Simulation summary

With HSE06 + spin-orbit coupling, we obtain for free holes in ordered Mg0.25Zn0.75O [#31] a thermoelectric power at 900 K and a carrier density of 1e+18 cm⁻³ of 829 uV/K, a thermoelectric power at 900 K and a carrier density of 1e+19 cm⁻³ of 630 uV/K, a thermoelectric power at 900 K and a carrier density of 1e+20 cm⁻³ of 432 uV/K and a thermoelectric power at 900 K and a carrier density of 1e+21 cm⁻³ of 238 uV/K. With r²SCAN + spin-orbit coupling, we obtain for holes in YAgSe2 [P-421m] a thermoelectric power at 900 K and a carrier density of 1e+18 cm⁻³ of 590 uV/K, a thermoelectric power at 900 K and a carrier density of 1e+19 cm⁻³ of 394 uV/K, a thermoelectric power at 900 K and a carrier density of 1e+20 cm⁻³ of 216 uV/K and a thermoelectric power at 900 K and a carrier density of 1e+21 cm⁻³ of 136 uV/K. With HSE06 + spin-orbit coupling, we obtain for free holes in MgAlO5P [#14] (remark: The holes are so heavy that they may hop rather than move in bands, which the calculation assumes) a thermoelectric power at 900 K and a carrier density of 1e+18 cm⁻³ of 838 uV/K, a thermoelectric power at 900 K and a carrier density of 1e+19 cm⁻³ of 639 uV/K, a thermoelectric power at 900 K and a carrier density of 1e+20 cm⁻³ of 441 uV/K and a thermoelectric power at 900 K and a carrier density of 1e+21 cm⁻³ of 243 uV/K. Calculations on CB electrons in Ta6Mg3O11 [#164] with HSE06 + spin-orbit coupling yield a thermoelectric power at 900 K and a carrier density of 1e+18 cm⁻³ of -662 uV/K, a thermoelectric power at 900 K and a carrier density of 1e+19 cm⁻³ of -538 uV/K, a thermoelectric power at 900 K and a carrier density of 1e+20 cm⁻³ of -341 uV/K and a thermoelectric power at 900 K and a carrier density of 1e+21 cm⁻³ of -142 uV/K. With HSE06 + spin-orbit coupling, we obtain for CB electrons in V2ZrCaO8 [#119] a thermoelectric power at 900 K and a carrier density of 1e+18 cm⁻³ of -630 uV/K, a thermoelectric power at 900 K and a carrier density of 1e+19 cm⁻³ of -432 uV/K, a thermoelectric power at 900 K and a carrier density of 1e+20 cm⁻³ of -240 uV/K and a thermoelectric power at 900 K and a carrier density of 1e+21 cm⁻³ of -85 uV/K. With HSE06 + spin-orbit coupling, we obtain for free holes in weberite-type TaLa3O7 a thermoelectric power at 900 K and a carrier density of 1e+18 cm⁻³ of 757 uV/K, a thermoelectric power at 900 K and a carrier density of 1e+19 cm⁻³ of 559 uV/K, a thermoelectric power at 900 K and a carrier density of 1e+20 cm⁻³ of 362 uV/K and a thermoelectric power at 900 K and a carrier density of 1e+21 cm⁻³ of 173 uV/K. Calculations on electrons in BiSiTe3 [R-3] with r²SCAN + spin-orbit coupling (remark: The undoped crystal's own electrons and holes change the coefficient by 10 μV/K or more up to 10¹⁸ per cm³ at 600 K and up to 10¹⁹ at 900 K, and the second set's often at heavier doping and lower temperature too. Those values hang on the gap, and on giving electrons and holes the same relaxation time. r2SCAN usually makes a gap too narrow. HSE06 gives these bands a gap of 0.39 eV) yield a thermoelectric power at 900 K and a carrier density of 1e+18 cm⁻³ of -86 uV/K, a thermoelectric power at 900 K and a carrier density of 1e+19 cm⁻³ of -224 uV/K, a thermoelectric power at 900 K and a carrier density of 1e+20 cm⁻³ of -176 uV/K and a thermoelectric power at 900 K and a carrier density of 1e+21 cm⁻³ of -62 uV/K. Calculations on free holes in PbRbPS4 [#19] with r²SCAN + spin-orbit coupling yield a thermoelectric power at 900 K and a carrier density of 1e+18 cm⁻³ of 816 uV/K, a thermoelectric power at 900 K and a carrier density of 1e+19 cm⁻³ of 618 uV/K, a thermoelectric power at 900 K and a carrier density of 1e+20 cm⁻³ of 419 uV/K and a thermoelectric power at 900 K and a carrier density of 1e+21 cm⁻³ of 221 uV/K. Calculations on CB electrons in NaZn2HP2O8 [#2] with r²SCAN + spin-orbit coupling yield a thermoelectric power at 900 K and a carrier density of 1e+18 cm⁻³ of -551 uV/K, a thermoelectric power at 900 K and a carrier density of 1e+19 cm⁻³ of -354 uV/K and a thermoelectric power at 900 K and a carrier density of 1e+20 cm⁻³ of -170 uV/K. With HSE06 + spin-orbit coupling, we obtain for free holes in ZnCa2SbN [#123] a thermoelectric power at 900 K and a carrier density of 1e+18 cm⁻³ of 24 uV/K, a thermoelectric power at 900 K and a carrier density of 1e+19 cm⁻³ of 25 uV/K, a thermoelectric power at 900 K and a carrier density of 1e+20 cm⁻³ of 31 uV/K and a thermoelectric power at 900 K and a carrier density of 1e+21 cm⁻³ of 42 uV/K. Calculations on electrons in GeSi3 [P-4m2] with r²SCAN + spin-orbit coupling (remark: The undoped crystal's own electrons and holes change the coefficient by 10 μV/K or more up to 10¹⁸ per cm³ at 600 K and up to 10¹⁹ at 900 K, and the second set's often at heavier doping and lower temperature too. Those values hang on the gap, and on giving electrons and holes the same relaxation time. r2SCAN usually makes a gap too narrow. HSE06 gives these bands a gap of 0.89 eV) yield a thermoelectric power at 900 K and a carrier density of 1e+18 cm⁻³ of -30 uV/K, a thermoelectric power at 900 K and a carrier density of 1e+19 cm⁻³ of -348 uV/K, a thermoelectric power at 900 K and a carrier density of 1e+20 cm⁻³ of -235 uV/K and a thermoelectric power at 900 K and a carrier density of 1e+21 cm⁻³ of -108 uV/K. Calculations on CB electrons in Sc2O5Se [#14] with r²SCAN + spin-orbit coupling yield a thermoelectric power at 900 K and a carrier density of 1e+18 cm⁻³ of -742 uV/K, a thermoelectric power at 900 K and a carrier density of 1e+19 cm⁻³ of -544 uV/K, a thermoelectric power at 900 K and a carrier density of 1e+20 cm⁻³ of -346 uV/K and a thermoelectric power at 900 K and a carrier density of 1e+21 cm⁻³ of -154 uV/K. With r²SCAN + spin-orbit coupling, we obtain for electrons in Ag4TeO5 [I4/m] (remark: The undoped crystal's own electrons and holes change the coefficient by 10 μV/K or more up to 10¹⁹ per cm³ at 300 K, up to 10¹⁹ at 600 K and up to 10²⁰ at 900 K, and the second set's often at heavier doping and lower temperature too. Those values hang on the gap, and on giving electrons and holes the same relaxation time. r2SCAN usually makes a gap too narrow. HSE06 gives these bands a gap of 0.86 eV) a thermoelectric power at 900 K and a carrier density of 1e+18 cm⁻³ of -110 uV/K, a thermoelectric power at 900 K and a carrier density of 1e+19 cm⁻³ of -112 uV/K and a thermoelectric power at 900 K and a carrier density of 1e+20 cm⁻³ of -120 uV/K. Calculations on free holes in RbLiN2H4 [#62] with r²SCAN + spin-orbit coupling yield a thermoelectric power at 900 K and a carrier density of 1e+18 cm⁻³ of 795 uV/K, a thermoelectric power at 900 K and a carrier density of 1e+19 cm⁻³ of 597 uV/K, a thermoelectric power at 900 K and a carrier density of 1e+20 cm⁻³ of 399 uV/K and a thermoelectric power at 900 K and a carrier density of 1e+21 cm⁻³ of 203 uV/K. With HSE06 + spin-orbit coupling, we obtain for CB electrons in Sn2BaF6 [#15] a thermoelectric power at 900 K and a carrier density of 1e+18 cm⁻³ of -748 uV/K, a thermoelectric power at 900 K and a carrier density of 1e+19 cm⁻³ of -549 uV/K, a thermoelectric power at 900 K and a carrier density of 1e+20 cm⁻³ of -351 uV/K and a thermoelectric power at 900 K and a carrier density of 1e+21 cm⁻³ of -154 uV/K. Calculations on holes in Cs2MgH4 [I4/mmm] with r²SCAN + spin-orbit coupling yield a thermoelectric power at 900 K and a carrier density of 1e+18 cm⁻³ of 782 uV/K, a thermoelectric power at 900 K and a carrier density of 1e+19 cm⁻³ of 583 uV/K, a thermoelectric power at 900 K and a carrier density of 1e+20 cm⁻³ of 385 uV/K and a thermoelectric power at 900 K and a carrier density of 1e+21 cm⁻³ of 188 uV/K. Calculations on holes in ZnAlPS [R3m] with r²SCAN + spin-orbit coupling yield a thermoelectric power at 900 K and a carrier density of 1e+18 cm⁻³ of 698 uV/K, a thermoelectric power at 900 K and a carrier density of 1e+19 cm⁻³ of 500 uV/K, a thermoelectric power at 900 K and a carrier density of 1e+20 cm⁻³ of 305 uV/K and a thermoelectric power at 900 K and a carrier density of 1e+21 cm⁻³ of 137 uV/K. Calculations on holes in Cu3NbTe3S [R3m] with HSE06 + spin-orbit coupling yield a thermoelectric power at 900 K and a carrier density of 1e+18 cm⁻³ of 536 uV/K, a thermoelectric power at 900 K and a carrier density of 1e+19 cm⁻³ of 341 uV/K, a thermoelectric power at 900 K and a carrier density of 1e+20 cm⁻³ of 169 uV/K and a thermoelectric power at 900 K and a carrier density of 1e+21 cm⁻³ of 94 uV/K. With HSE06 + spin-orbit coupling, we obtain for free holes in zirconium trisulphide [#63] a thermoelectric power at 900 K and a carrier density of 1e+18 cm⁻³ of 765 uV/K, a thermoelectric power at 900 K and a carrier density of 1e+19 cm⁻³ of 567 uV/K, a thermoelectric power at 900 K and a carrier density of 1e+20 cm⁻³ of 371 uV/K and a thermoelectric power at 900 K and a carrier density of 1e+21 cm⁻³ of 187 uV/K. Calculations on free holes in Au2BaSiSe3S [#1] with r²SCAN + spin-orbit coupling (remark: The undoped crystal's own electrons and holes change the coefficient by 10 μV/K or more up to 10¹⁸ per cm³ at 900 K, and the second set's often at heavier doping and lower temperature too. Those values hang on the gap, and on giving electrons and holes the same relaxation time. r2SCAN usually makes a gap too narrow. HSE06 gives these bands a gap of 1.41 eV) yield a thermoelectric power at 900 K and a carrier density of 1e+18 cm⁻³ of 546 uV/K, a thermoelectric power at 900 K and a carrier density of 1e+19 cm⁻³ of 361 uV/K, a thermoelectric power at 900 K and a carrier density of 1e+20 cm⁻³ of 174 uV/K and a thermoelectric power at 900 K and a carrier density of 1e+21 cm⁻³ of 50 uV/K. With HSE06 + spin-orbit coupling, we obtain for free holes in beta-dilithium sulfate (remark: The holes are so heavy that they may hop rather than move in bands, which the calculation assumes) a thermoelectric power at 900 K and a carrier density of 1e+18 cm⁻³ of 909 uV/K, a thermoelectric power at 900 K and a carrier density of 1e+19 cm⁻³ of 711 uV/K, a thermoelectric power at 900 K and a carrier density of 1e+20 cm⁻³ of 512 uV/K and a thermoelectric power at 900 K and a carrier density of 1e+21 cm⁻³ of 314 uV/K. With HSE06 + spin-orbit coupling, we obtain for free holes in Y3O3S [#148] a thermoelectric power at 900 K and a carrier density of 1e+18 cm⁻³ of 750 uV/K, a thermoelectric power at 900 K and a carrier density of 1e+19 cm⁻³ of 610 uV/K, a thermoelectric power at 900 K and a carrier density of 1e+20 cm⁻³ of 411 uV/K and a thermoelectric power at 900 K and a carrier density of 1e+21 cm⁻³ of 207 uV/K. Calculations on free holes in SnY2Se4 [#12] with HSE06 + spin-orbit coupling yield a thermoelectric power at 900 K and a carrier density of 1e+18 cm⁻³ of 566 uV/K, a thermoelectric power at 900 K and a carrier density of 1e+19 cm⁻³ of 374 uV/K, a thermoelectric power at 900 K and a carrier density of 1e+20 cm⁻³ of 190 uV/K and a thermoelectric power at 900 K and a carrier density of 1e+21 cm⁻³ of 70 uV/K. With HSE06 + spin-orbit coupling, we obtain for free holes in TiSi2O6 [#15] a thermoelectric power at 900 K and a carrier density of 1e+18 cm⁻³ of 794 uV/K, a thermoelectric power at 900 K and a carrier density of 1e+19 cm⁻³ of 596 uV/K, a thermoelectric power at 900 K and a carrier density of 1e+20 cm⁻³ of 398 uV/K and a thermoelectric power at 900 K and a carrier density of 1e+21 cm⁻³ of 205 uV/K.